Simulation summary

At the LAK on r2SCAN geometries level, an O atom (bonded to 1 In and 2 Ga; 2.92 Å from the defect) at interstitial H (charge -1; as H on metal; nearest metals Ga at 1.7 Å, In at 2.3 Å, Ga at 2.5 Å, Ga at 2.6 Å and Zn at 3.1 Å) in a-InGaZnO₄ (cooling rate 270 K/ps) (remark: such values missed their lab check; a learned potential made the glass; usually not the lowest form at this charge) shows a nuclear quadrupole coupling constant C_Q of ¹⁷O of 3.19 MHz. According to r2SCAN+rVV10, (101̄0)-oriented β-Si₃N₄ with HF adsorbed on its bare surface to an areal density of 0.8 nm⁻² (1.32 nm² supercell) (remark: a rebuilt layer, which a real surface needn't reach; from a provisional projection) has a F-Si ICOHP (avg.), added F attached to 1 Si of -8.88 eV and an ICOBI bond index of the F–Si bonds, averaged over added F with Si coordination number 1 of 0.67. According to DFT-r2SCAN, Cl substituting for Si at the coincidence interface of Si-terminated CoSi2(111) with bcc Ta(110) (substituting on the most compressed Si site, one solute atom per 1.22 nm², matched at 5:8 surface cells, rotated by 24.7°, Ta strained by 0.5% and -1.5%) (remark: not checked against measurements; an idealized interface, with no sites tried inside the Ta) has an E_seg vs. substitutional solute in bulk CoSi₂ (E_seg < 0: segregation favored) of 0.24 eV. At the PBE0-D3(BJ)/SMD//B3LYP-D4 level, aqueous Si–N hydrolysis assisted by H₃PO₄ at the SiH-NH corner site of a Si₄(NH)₆ cage cluster model of silicon nitride with the remaining corners capped by H (3 extra explicit H2O, [etchant] = 1 M, associative pathway) (remark: this method missed its lab check) shows a ΔG(separated reactants → reactant complex) at 25 °C of -14.8 kJ mol⁻¹, a free energy of the adduct intermediate relative to the isolated reactants at 25 °C of -17.0 kJ mol⁻¹ and a relative Gibbs energy of the post-reaction complex (25 °C, separated reactants as zero) of -126.3 kJ mol⁻¹. At the DFT-r2SCAN level, heavily doped SiGe (F-43m) with 0.926% substitution of Ge by Bi ([Bi] = 2.2×10²⁰ cm⁻³) (periodically doped ordered alloy, neutral impurities, r2SCAN cell parameters from before doping, excluding SOC) (remark: not checked against measurements) shows a band velocity at EF normalised to the undoped value after correction for band folding by the dopant array of 0.90, an unfolded spectral weight at the Fermi wave vector kF of 94 %, a bismuth admixture in the band at the Fermi energy of 3.4 % and a Fermi-surface band character from the original atom on the dopant site, before substitution of 0.5 %. According to DFT (LDA), wz-Al₀.₆₇Sc₀.₃₃N with a cation-site La concentration of 8.33% (uniform switching path through layered-hexagonal, (0001) film, ε_biax = +1%, one quasirandom Al₂₈Sc₁₆La₄N₄₈ cell) (remark: not checked against measurements) has a polarization switching barrier of 207.4 meV per formula unit, an energy of the polarization-reversed state with respect to the starting state, for a fixed dopant arrangement of 12.0 meV per formula unit and a ferroelectric polarization Ps along c, half of the total reversal 2P_s of 96.4 μC cm⁻². At the DFT-HSE06 level, Nb replacing Si (Nb(Si)) in quartz (silicon(IV) oxide) [P3₂21] (spin magnetic moments of 2 and 1 μB in charge states -1 and -2, respectively) shows a ΔQ (-1/-2) of 10.65 amu^½ Å and a max. atomic displacement, -1/-2 of 1.42 angstrom. At the LC-ωPBE-D3(BJ)/SMD//B3LYP-D4 level, the aqueous cleavage of the Zn-O bond of Zn(OH)(H2O)2-OZn(OH)(H2O)2 (a cluster model of an oxide of In, Ga, Zn or Sn, such as IGZO or ITO) by Cl⁻ (3 additional explicit H₂O, etchant at 1 mol L⁻¹, path starting with binding of the new group at the metal center) (remark: this method missed its lab check; includes the metal's uptake of water; the metal may hold too few waters; forms with a further bridge, which can be much lower, were left out) shows a ΔG(separated reactants → reactant complex) at 25 °C of -4.1 kJ mol⁻¹, a free energy of the Zn–Cl bond-forming transition state TS1 relative to the isolated reactants at 25 °C of 9.7 kJ mol⁻¹, a Gibbs free energy change from the separated reactants to the bond-intact intermediate bearing a new non-water ligand on the metal center at 25 °C of -29.7 kJ mol⁻¹, a ΔG(separated reactants → TS2) for Zn–O bond cleavage with transfer of hydrogen at 25 °C of 13.0 kJ mol⁻¹ and a relative Gibbs energy of the post-reaction complex (25 °C, separated reactants as zero) of -18.1 kJ mol⁻¹.